Calculated properties

Li2H6S3O (Cm) / HSE06+D3 (remark: doubtful: the cell and its end members may not have kept one structure) / E_mix (ref. LiH3O2 and LiH3S2, both C2/m): 61.32 meV per atom